DFT results

According to PBE, AsGaIn₂Sb₂ (space group Imm2) has a mean atomic volume of 32.2 Å^3/atom.
At the PBEsol level, AlCu₂GaTe₄ (space group I-4) ((001)-plane biaxial strain: -0.5%) shows a perpendicular strain ε_⊥ along the (001) normal of 0.580 %.